An O atom (bonded to 3 Ga; 2.75 Å from the defect) at interstitial H (charge +1; as a hydroxyl; nearest metals Zn at 2.6 Å, In at 2.6 Å, In at 2.7 Å, Ga at 3.4 Å and Ga at 3.4 Å) in a-InGaZnO4 cooled at a rate of 270 × 10¹² K/s was studied in r2SCAN (remark: such values missed their lab check; a learned potential made the glass), where its nuclear quadrupole coupling constant C_Q of ¹⁷O equals 4.13 MHz and its asymmetry parameter η of the electric field gradient tensor equals 0.70.